Simulation summary

rev-vdW-DF2 run on gaseous CuC14F21H12O8P2, the monomer of Cu2(C6H6F9O3P)4(O2CCF3)2 (C6H6F9O3P has SMILES FC(F)(F)COP(OCC(F)(F)F)OCC(F)(F)F), from the crystal with space group P21/c, Z = 2 per primitive cell, ordered model of the disordered structure finished: dipole moment = 3.23 D, lowest harmonic wavenumber = 9 cm-1
PBEsol ΔSCF on HSE06 geometries run on HfO2/SiO2 gate stack on Si0.5Ge0.5(001) biaxially strained to Si, mean line of the regular O atoms inside the amorphous SiO2 on the channel's lower face in a stack (remark: one small model of the interface; the alloy is an ordered stand-in; includes this model's interface dipole) finished: core-level O 1s binding-energy shift (relative to the mean line inside the amorphous SiO2 on the channel's upper face) = -0.04 eV
r2SCAN+rVV10 run on an O vacancy near the interface of HfO2/SiO2 on Si(001) (model 2), 2.6 Å into the amorphous SiO2 from interface 1, the upper (001) face of Si against SiO2, total charge 0, reaction: Si-Si + H2O → Si-OH + H-Si (remark: one path at one site in one model; may include a change elsewhere in the stack; not checked against measurements) finished: energy of the initial state relative to the neutral site alone and H2O in the gas = -0.42 eV, energy of the transition state relative to the neutral site alone and H2O in the gas = 0.53 eV, energy of the final state relative to the neutral site alone and H2O in the gas = -2.92 eV
r2SCAN-D4//ωB97X-D3(BJ) run on precursor complex in the gas-phase ligand metathesis of Ti(C2H5)2F2 with Zn(C2H5)2 giving Ti(C2H5)3F and Zn(C2H5)F, spin singlet (remark: not checked against measurements) finished: enthalpy at 298 K relative to the separated reactants = -22.6 kJ/mol
binary-encounter-Bethe (BEB) theory on G0W0 levels//ωB97X-D3(BJ) run on gaseous Au(C2H4), name: (ethylene)gold (remark: not checked against measurements) finished: total electron-impact ionization cross section at 50 eV = 12.8 Å², total electron-impact ionization cross section at 70 eV = 13.3 Å², total electron-impact ionization cross section at 100 eV = 12.9 Å², total electron-impact ionization cross section at 200 eV = 10.3 Å², total electron-impact ionization cross section at 500 eV = 6.08 Å², total electron-impact ionization cross section at 1000 eV = 3.70 Å²
hybrid DFT (HSE06) run on magnesium monoxide (MgO), osmium substitutional on magnesium (Os(Mg)), charge +3, spin 3/2, about Oh symmetry, nucleus: Os with 6 O at 1.96 to 1.97 Å, part of the defect and with the most spin (remark: transition-metal guests' couplings missed their lab check; much of the isotropic part may be the PAW potential's error; the PAW potential made test molecules' isotropic parts too large; the orbital term is left out, and may be large; the isotropic part lacks core polarization; in a test radical the isotropic part was over 25% off the all-electron value) finished: isotropic ¹⁸⁹Os hyperfine coupling a = -323 MHz
harmonic transition-state theory on optB88-vdW//rev-vdW-DF2 run on reaction SiH4* → SiH3* + H* on Si-terminated NbSi2(10-12) precovered with 3.9 N(CH3)2 per nm², supercell area of 1.53 nm² (remark: the same calculation in rev-vdW-DF2 missed its lab check on clean surfaces' barriers; the layer rearranges into a higher form than its reference, and a lower one may exist; any barrier to entering the layer is left out) finished: log10 of the reaction probability per collision from the gas (300 °C, if the layer doesn't block it) = -2.0
LAK on r2SCAN geometries run on Ga-Zn-O in the amorphous phase (Ga:Zn at. ratio 5:1), H atom (of a hydroxyl; nearest O at 0.967 and 2.25 Å; its O has Ga at 1.89 Å (which has 4 O), Ga at 2.10 Å (6 O)) at interstitial H (charge -1; as a hydroxyl; nearest metals Ga at 2.4 Å, Ga at 2.5 Å, Ga at 2.8 Å, Ga at 3.0 Å and Ga at 3.2 Å) (remark: such values missed their lab check, which had only other elements; a learned potential made the glass; metals trap two of the electrons; includes a lasting rearrangement of the glass) finished: quadrupole coupling C_Q of ²H = 0.295 MHz, field-gradient asymmetry η = 0.08
DD-PBE0 on HSE06 geometries run on 4H-carborundum, magnesium substitutional on silicon next to a titanium substitutional on silicon (Mg(Si)–Ti(Si)), 4H host, 0 charge state, spin-1 center on two quasi-cubic Si sites, symmetry close to C1 (remark: the ground state is unsure) finished: net spin on all the C atoms = 1.78 electrons, net spin on all the Mg atoms = 0.10 electrons, net spin on all the Si atoms = 0.08 electrons, net spin on all the Ti atoms = 0.04 electrons
HSE06 ΔSCF on r2SCAN+rVV10 geometries run on bare anatase TiO2(101), surface Ti atom (bonded to 5 O, and to As of the adsorbate; 0.8 Å below the adsorbate-free surface's top heavy atom) beside intact adsorbed AsH3, coverage 0.86 per nm² (remark: its lab check passed, but had no case like this; its calibration, in a metal, may not carry over; less sure for a transition metal in a compound) finished: core-level Ti 2p3/2 binding energy (from the vacuum level of the adsorbate-free surface, calibrated to one measured line) = 463.51 eV
DD-RSH-CAM run on cubic ordered In0.25Al0.75P in P-43m, vanadium substitutional on indium, alloy with ordered site occupancies (remark: less sure for a partly filled d or f shell; this method missed its lab check) finished: transition level above valence band (0/-1) = 1.85 eV, transition level below conduction band (0/-1) = 0.70 eV
transition-state theory on r2SCAN+rVV10 run on a single Nb adatom at an A step (with a square microfacet) of Os(0001) (remark: this method missed its lab check on barriers; the prefactor is assumed, and may be tenfold off) finished: rate per path of descending the step by exchange (25 °C) = 0.0010 s⁻¹, rate per path of descending the step by exchange (100 °C) = 1.3 s⁻¹, rate per path of descending the step by exchange (250 °C) = 4500 s⁻¹, rate per path of descending the step by exchange (400 °C) = 410000 s⁻¹
harmonic transition-state theory on optB88-vdW//rev-vdW-DF2 run on reaction SiH2I2* → SiH2I* + I* on Si-terminated CoSi2(111) precovered with 6.3 CH2CHCH2 per nm², supercell area of 1.12 nm² (remark: the same calculation in rev-vdW-DF2 missed its lab check on clean surfaces' barriers; the surface itself rearranges; the layer rearranges into a higher form than its reference, and a lower one may exist; the search may have missed a lower arrangement of the layer; a lower path may have been missed; no saddle, and the path may rise further) finished: log10 of the backward rate constant in s⁻¹ (300 °C, per site at unit coverages) = 9.7
r2SCAN on HSE06 geometries run on HfO2 in Pca21, C on O's site next to Ta on Hf's site, charge 0, spin 1/2, on the O site with 3 Hf at a mean 2.10 Å, about C1 symmetry, nucleus: C with 1 Ta at 1.96 Å and 2 Hf at 2.23 to 2.24 Å, part of the defect and with the most spin (remark: this charge is never the stable one; the electron may be partly the host's own) finished: net spin on the atom (in its Voronoi cell) = 0.670 electrons
harmonic transition-state theory on optB88-vdW//rev-vdW-DF2 run on decomposition of CH3CH2I* to CH3CHI* + H* over Rh(111) in the presence of coadsorbed cyclopentadienyl (Cp) at 1.9 nm⁻², supercell area of 1.57 nm² (remark: the same calculation in rev-vdW-DF2 missed its lab check on clean surfaces' barriers; only an estimate, as no saddle converged; may be too fast, as any rise to the separated fragments isn't counted; a reactant or product has no intact minimum; further bonds break past the saddle) finished: log10 of the forward rate constant in s⁻¹ (200 °C) = 9.1, log10 of the forward rate constant in s⁻¹ (300 °C) = 9.7, log10 of the forward rate constant in s⁻¹ (400 °C) = 10.1
harmonic transition-state theory on RPBE//rev-vdW-DF2 run on reaction Al(CH3CH(CH2)CH3)2(acac)* → Al(CH3CH(CH2)CH3)2* + acac* on Al/Cu-terminated θ-CuAl2(101), acac: acetylacetonate finished: log10 of the backward rate constant in s⁻¹ (300 °C, per site at unit coverages) = 6.7, log10 of the reaction probability per collision from the gas (300 °C) = -15.8
PBEsol on HSE06 geometries run on elemental silicon (Si), gold substitutional next to a gallium substitutional (Au(Si)–Ga(Si)), charge -1, spin 1/2, about Cs symmetry, nucleus: Si with 3 Si at 2.32 to 2.36 Å and 1 Au at 2.36 Å, 4.1 Å from the atom with the most spin finished: net spin on the atom (in its Voronoi cell) = 0.013 electrons
r2SCAN + transition-state theory run on O at an interstitial site in amorphous In-Zn oxide (In:Zn = 2:1 at. ratio), average over sites (remark: a learned potential made the glass; not checked against measurements; it may sooner change its charge at most sites; a lower hop is often missed) finished: log10 of the lowest-barrier hop's rate per second (charge -2, the spare oxide ion moves on, at 100 °C) = 0.1, log10 of the lowest-barrier hop's rate per second (charge -2, the spare oxide ion moves on, at 250 °C) = 3.8, log10 of the lowest-barrier hop's rate per second (charge -2, the spare oxide ion moves on, at 400 °C) = 5.8
hybrid DFT (HSE06) run on rhombohedral lanthanum aluminium oxide, nitrogen substitutional on oxygen next to a lanthanum-site vacancy (N(O)–V(La)), energetically preferred configuration in each charge state (remark: rough, as the host's stress is far from linear; not checked against measurements) finished: relaxation volume (charge -3, Fermi level at the valence band top) = 2.9 Å³, relaxation volume (charge -3, Fermi level at the conduction band bottom) = 7.3 Å³
CCSD(T) with measured sublimation enthalpies and rev-vdW-DF2's formation energy of the solid run on the reaction W(CH3)6(g) + 2 SiH4(g) → WSi2(s) + 4 H2(g) + 6 CH3(g) finished: reaction enthalpy at 298 K = 4.72 eV
r2SCAN+rVV10 run on free-standing wurtzite (P6_3mc) GaN(0001) slab with 3 cation layers, 2×2 in-plane supercell, A = 35 Å², 3 OH⁻ added to the positive termination and an equal number of H⁺ to the negative one (remark: not checked against measurements) finished: effective coordination number in cation layer 1 (counted from the polarization's positive face) = 4.5
LAK on r2SCAN geometries run on amorphous In-Ga-Zn oxide (In:Ga:Zn = 1:4:1), H atom (neighbours Ga at 1.82 Å (which has 4 O), Ga at 1.85 Å (5 O); nearest O at 2.64 and 2.69 Å) at an O vacancy holding one H (charge 0; as H on metal; the missing O was bonded to 2 Ga; nearest metals Ga at 1.7 Å, Ga at 2.1 Å, Ga at 2.7 Å, Zn at 2.8 Å and Zn at 3.1 Å) (remark: a learned potential made the glass; it may ionize in a larger cell; this form is never the stable one in HSE06) finished: net s spin on the atom (in its PAW sphere) = 0.031 electrons
LAK on r2SCAN geometries run on In-Zn-O in the amorphous phase (In:Zn at. ratio 1:1), O atom (bonded to 1 In and 3 Zn; 2.72 Å from the defect) at an O vacancy holding one H (charge +1; as H on metal; the missing O was bonded to 3 In; nearest metals In at 1.9 Å, In at 2.3 Å, In at 2.6 Å, Zn at 3.3 Å and Zn at 3.3 Å) (remark: such values missed their lab check; a learned potential made the glass; includes a lasting rearrangement of the glass) finished: quadrupole coupling C_Q of ¹⁷O = 1.11 MHz
r2SCAN on a learned potential's geometries run on additional Ar atom in a-TaN, average over structural realizations (remark: a learned potential made the glass; too high, as those sites weren't relaxed in DFT) finished: median energy of its other sites above the most stable = 5.23 eV
r2SCAN-D4/SMD//B3LYP-D4 with 12 explicit outer waters run on aqueous equilibrium [Hg(CH3N5)(OH)(H2O)2]⁺ + CH2N5⁻ ⇌ [Hg(CH2N5)2(H2O)3], ligand, in any protonation state: 5-aminotetrazolate (remark: the same calculation in ωB97M-V/SMD missed its lab check; the method's mean absolute error on like measurements is 2.9 log units) finished: log10 of the binding constant at 25 °C = 7.8
rev-vdW-DF2 run on α-cristobalite SiO2(101) with a single-silanol density of 4.9 nm⁻², band of the C-C stretch of CH3 bonded to C (one mode per cell) at the reacting site after the step O-MoCl4* + BEt3 → O-MoEtCl3* + BEt2Cl (earlier: MoCl5 binds at O-H and loses Cl as HCl), 1.6 nm² surface cell (remark: the product may have lower forms) finished: mean length of the stretching bonds = 1.529 Å
DFT (r2SCAN) run on Σ5 (310)[001] symmetric tilt grain boundary of Cu3Au-type Al3Sc with substitutional Ag on Al sites, 0.95 solutes per nm² of boundary finished: shortest Ag-Al distance = 2.66 Å, shortest Ag-Sc distance = 3.10 Å, expansion normal to the boundary, relative to the clean one = -0.01 Å
r2SCAN ΔSCF on r2SCAN+rVV10 geometries run on bare (0001) β-Si3N4, Cl atom (bonded to N of the surface) of reacted ClF3 (split into Cl (on N) and 3 × F (on Si)), adsorption density 0.67 nm⁻² (remark: its lab check passed, but had no case like this; the surface is metastable, as it has a lower form; other products may be lower; less sure, as electrons probably drifted into a level that the hole pulls down) finished: core-level Cl 2p3/2 binding energy (from the vacuum level of the adsorbate-free surface, calibrated to one measured line) = 206.24 eV
DFT (r2SCAN) run on ferroelectric LiNbO3 in R3c, interstitial F (remark: the spin is unsure; a lower state may be missing) finished: unpaired electrons (charge +5) = 0.0, unpaired electrons (charge +4) = 1, unpaired electrons (charge -1) = 0.0
RPBE//rev-vdW-DF2 run on C2H2 adsorbed on η2-CuAl(001) terminated by Al and Cu (axes b < c < a) (remark: the same calculation in rev-vdW-DF2 missed its lab check) finished: adsorption energy (negative if bound) = -1.59 eV, formation energy (against CH4(g) and H2(g)) = 2.95 eV
PBE0-D3(BJ) on r2SCAN+rVV10 geometries run on organosilicate glass (SiCOH) with one methyl group to each Si (modelled as Si22C22O33H66), reaction Si-CH3 + CH3OH → Si-OCH3 + CH4 of one molecule with one Si-CH3 bond, at one 1.85 Å bond picked for a low transition state, with the attacked Si bonded to 2 O and 2 C, and the leaving C to 3 H and 1 Si at angles of 111°, 111° and 112° to the bond (remark: the glass is a bond-switching model) finished: calculated gap of the cell at Γ (before the molecule comes) = 7.66 eV, calculated gap of the cell at Γ (with the molecule beside it, before it reacts) = 7.39 eV, calculated gap of the cell at Γ (at the transition state) = 6.51 eV, calculated gap of the cell at Γ (in the product) = 7.76 eV
r2SCAN+rVV10 run on a single Os adatom on Au(111) finished: energy change on exchange with a surface atom = -1.444 eV